{"compound": "substitutional Al on the Ru sublattice at the Σ9 (221)/[1-10] STGB in CsCl-type RuAl", "system": "antisite coverage of 1 atom per 0.80 nm²", "method": "GGA-PBEsol", "remark": "not checked against measurements", "minimum segregation energy over all sites, relative to a substitutional site in bulk RuAl (negative if bound) [eV]": -0.78}